r²SCAN+U run on K₆CoF₈ (potassium cobalt fluoride) (R3̄m, #166) finished: μ_Co = 2.67 Bohr magnetons